DFT results

## monoclinic barium zinc gallium oxide (Ba7ZnGa32O56) (space group C2, No. 5), NM calculation
r2SCAN meta-GGA results
density: 4.89 g/cm³
cohesive energy: 5.00 eV/atom

## monoclinic hafnium zirconium oxide (Hf2ZrO) (space group Cc, No. 9)
r²SCAN+rVV10 results
density: 11.16 g/cm³
energy above competing phases: 5 meV/atom
cohesive energy: 7.07 eV/atom
states at Fermi level: 0.27 per eV per atom

## tetragonal AsScTe (space group P4/nmm, No. 129)
r²SCANh results
density: 6.17 g/cm³
energy above competing phases: 96 meV/atom

## orthorhombic Cu2GeSe4Sr (space group Ama2, No. 40)
r2SCAN meta-GGA results
density: 5.24 g/cm³
energy above competing phases: 12 meV/atom
cohesive energy: 3.76 eV/atom
experiment: density = 5.279 g/cm³ (orthorhombic, single crystal, from X-ray cell)

## LaGeS3 (space group P21/c)
r2SCAN meta-GGA results
density: 4.24 g/cm³
energy above competing phases: 21 meV/atom
cohesive energy: 4.79 eV/atom

## orthorhombic Mg-Rh-Zn compound Mg2Rh3Zn (space group Cmmm, No. 65)
r2SCAN meta-GGA results
density: 8.24 g/cm³
energy above competing phases: 0 meV/atom
cohesive energy: 4.00 eV/atom
states at Fermi level: 0.48 per eV per atom

## L12 TiZn3
r2SCAN meta-GGA results
density: 6.95 g/cm³
energy above competing phases: 1 meV/atom
cohesive energy: 2.50 eV/atom
states at Fermi level: 0.62 per eV per atom

## monoclinic Co-Pd compound Co3Pd4 (space group C2/m, No. 12)
r2SCAN meta-GGA results
density: 10.57 g/cm³
energy above competing phases: 56 meV/atom
cohesive energy: 4.33 eV/atom
states at Fermi level: 0.68 per eV per atom

## Sr3Er2O5Cl2 (space group I4/mmm)
r2SCAN meta-GGA results
density: 5.62 g/cm³
energy above competing phases: 76 meV/atom

## trigonal Hg4S3Se (space group P3_121, No. 152)
r2SCAN meta-GGA results
density: 7.78 g/cm³
energy above competing phases: 4 meV/atom
cohesive energy: 1.90 eV/atom

## monoclinic bismuth indium sulfide (Bi2In3S7) (space group C2/m, No. 12)
r²SCAN+rVV10 results
density: 5.55 g/cm³
energy above competing phases: 70 meV/atom
cohesive energy: 3.44 eV/atom

## orthorhombic Sr-In-Ga compound Sr3In3Ga2 (space group Cmcm, No. 63)
r2SCAN meta-GGA results
density: 5.37 g/cm³
energy above competing phases: 27 meV/atom
cohesive energy: 2.85 eV/atom
states at Fermi level: 0.25 per eV per atom

## LiNbO3-type PbZnO3 (space group R3c)
r²SCAN+rVV10 results
density: 8.81 g/cm³
energy above competing phases: 1 meV/atom
cohesive energy: 3.95 eV/atom

## tetragonal GeHg2Se4 (space group I-4, No. 82)
r²SCAN+rVV10 results
density: 7.10 g/cm³
energy above competing phases: -13 meV/atom
cohesive energy: 2.62 eV/atom
experiment: density = 7.223 g/cm³ (low-temperature tetragonal, 298 K, calculated from lattice parameters, X-ray)

## LaSbTe (space group P4/nmm)
r²SCAN+rVV10 results
density: 6.91 g/cm³
energy above competing phases: 6 meV/atom
cohesive energy: 4.64 eV/atom
states at Fermi level: 0.22 per eV per atom

## Li3DyPd8Sn4 (space group P4/mmm)
r2SCAN meta-GGA results
density: 9.47 g/cm³
energy above competing phases: 27 meV/atom
states at Fermi level: 0.41 per eV per atom